Computed values

When tetragonal (P42/nmc) HfO2 with Si on 12.5% of the cation sites, with the dopants filling adjacent cation planes in turn, normal to the polar phase's b axis (stress-free, Hf28Si4O64 cell) is calculated with r²SCAN+rVV10, the mean Bader charge on Si atoms is 3.31 e, the mean Bader charge on Hf atoms is 2.75 e and the mean Bader charge on O atoms is -1.41 e.
When polar orthorhombic (Pca21) HfO2 with Si on 6.25% of the cation sites and uncompensated vacancies on 1.56% of the O sites (stress-free, one quasi-random Hf30Si2O63 cell) is calculated with r²SCAN+rVV10, the mean Bader charge on Si atoms is 3.30 e, the mean Bader charge on Hf atoms is 2.69 e and the mean Bader charge on O atoms is -1.38 e.
When silicon-doped ZrO₂, monoclinic P21/c polymorph, 6.25% cation-site doping (lattice-matched to the polar phase's (001) plane under -1% biaxial strain, own minimum-energy orientation, cation disorder from a single Zr₃₀Si₂O₆₄ SQS) is calculated with r²SCAN+rVV10 (remark: the monoclinic phase is strongly distorted), the mean Bader charge on Si atoms is 3.29 e, the mean Bader charge on Zr atoms is 2.69 e and the mean Bader charge on O atoms is -1.36 e.
We ran r²SCAN+rVV10 on the polar Pca2₁ phase of Hf₀.₅Zr₀.₅O₂ with 6.25 cat.% Si (lattice-matched to the polar phase's (001) plane under +1% biaxial strain, own minimum-energy orientation, cation disorder from a single Hf₁₅Zr₁₅Si₂O₆₄ SQS) and found that its mean Bader charge on Si atoms is 3.31 e, its mean Bader charge on Hf atoms is 2.73 e, its mean Bader charge on Zr atoms is 2.69 e and its mean Bader charge on O atoms is -1.37 e.
We ran r²SCAN+rVV10 on the nonpolar orthorhombic Pbcn polymorph of HfO₂ at an Si cation fraction of 6.25% (lattice-matched to the polar phase's (001) plane under -2% biaxial strain, own minimum-energy orientation, cation disorder from a single Hf₃₀Si₂O₆₄ SQS) and found that its mean Bader charge on Si atoms is 3.31 e, its mean Bader charge on Hf atoms is 2.74 e and its mean Bader charge on O atoms is -1.39 e.
We ran r2SCAN on a random diamond-cubic Si0.667Ge0.333 alloy and found that its mean Bader charge of Si is 0.12 e and its mean Bader charge of Ge is -0.25 e.
We ran r²SCAN+rVV10 on O-deficient Si-doped monoclinic Hf₀.₅Zr₀.₅O₂ (P21/c), 3.12% of cations replaced by Si and 3.12% of O sites vacant without charge compensation (fully relaxed, single Zr₁₆Hf₁₅SiO₆₂ SQS) and found that its mean Bader charge on Si atoms is 1.95 e, its mean Bader charge on Hf atoms is 2.71 e, its mean Bader charge on Zr atoms is 2.60 e and its mean Bader charge on O atoms is -1.36 e.
When O-deficient Si-doped monoclinic HfO₂ (P21/c), 6.25% of cations replaced by Si and 3.12% of O sites vacant without charge compensation (fully relaxed, single Hf₃₀Si₂O₆₂ SQS) is calculated with r²SCAN+rVV10, the mean Bader charge on Si atoms is 1.96 e, the mean Bader charge on Hf atoms is 2.71 e and the mean Bader charge on O atoms is -1.37 e.
We ran r²SCAN+rVV10 on polar orthorhombic (Pca21) ZrO2 with Si on 6.25% of the cation sites and Ce on 6.25% of the cation sites (stress-free, one quasi-random Zr28Si2Ce2O64 cell) and found that its mean Bader charge on Si atoms is 3.27 e, its mean Bader charge on Zr atoms is 2.69 e, its mean Bader charge on Ce atoms is 2.41 e and its mean Bader charge on O atoms is -1.35 e.
We ran r²SCAN+rVV10 on the polar Pca2₁ phase of Hf₀.₅Zr₀.₅O₂ with 3.12 cat.% Si (fully relaxed, single Zr₁₆Hf₁₅SiO₆₄ SQS) and found that its mean Bader charge on Si atoms is 3.27 e, its mean Bader charge on Hf atoms is 2.73 e, its mean Bader charge on Zr atoms is 2.69 e and its mean Bader charge on O atoms is -1.36 e.
We ran r²SCAN+rVV10 on silicon and cerium co-doped tetragonal-phase HfO₂ (P42/nmc), at 6.25% and 6.25% of cation sites, respectively (fully relaxed, single Hf₂₈Si₂Ce₂O₆₄ SQS) (remark: the tetragonal cell is distorted, and is tetragonal only on average) and found that its mean Bader charge on Si atoms is 3.32 e, its mean Bader charge on Hf atoms is 2.74 e, its mean Bader charge on Ce atoms is 2.43 e and its mean Bader charge on O atoms is -1.38 e.
When Pca21-phase ZrO₂ with silicon on 6.25% of its cation sites and charge-uncompensated vacancies on 1.56% of its O sites (fully relaxed, single Zr₃₀Si₂O₆₃ SQS) is calculated with r²SCAN+rVV10, the mean Bader charge on Si atoms is 3.31 e, the mean Bader charge on Zr atoms is 2.65 e and the mean Bader charge on O atoms is -1.37 e.
When Pbca-phase ZrO₂:Si (Si on 3.12% of cation sites) containing uncompensated vacancies on 3.12% of O sites (fully relaxed, single Zr₃₁SiO₆₂ SQS) is calculated with r²SCAN+rVV10, the mean Bader charge on Si atoms is 0.92 e, the mean Bader charge on Zr atoms is 2.67 e and the mean Bader charge on O atoms is -1.35 e.
When antipolar orthorhombic (Pbca) ZrO2 with Si on 12.5% of the cation sites, with the dopants clustered on neighbouring sites (fully relaxed Zr₂₈Si₄O₆₄ supercell) is calculated with r²SCAN+rVV10, the mean Bader charge on Si atoms is 3.30 e, the mean Bader charge on Zr atoms is 2.69 e and the mean Bader charge on O atoms is -1.38 e.
When Si-doped antipolar orthorhombic Pbca HfO₂ with 3.12% of the cation sites occupied by Si (fully relaxed, single Hf₃₁SiO₆₄ SQS) is calculated with r²SCAN+rVV10, the mean Bader charge on Si atoms is 3.27 e, the mean Bader charge on Hf atoms is 2.73 e and the mean Bader charge on O atoms is -1.37 e.